| Crystal | Space group | Functional | Largest local moment [μ_B] | Saturation magnetisation μ_0M_s [T] | Absolute value of the spin polarization at E_F [%] | Lowest energy among non-FM spin configurations, referenced to FM [meV per magnetic atom] |
|---|---|---|---|---|---|---|
| V6NiSn | Pm-3 | r2SCAN | 0.46 | 0.40 | 21 | 10 |
| Lu3MnC4 | Immm | r2SCAN | 2.83 | 0.00 | 0.0 | -58 |
| MnGeTe3 | P-31m | r2SCAN | 4.18 | 0.31 | 100 | 31 |
| LiCo3Ge2 | P6/mmm | r2SCAN | 1.29 | 0.00 | 0.0 | -20 |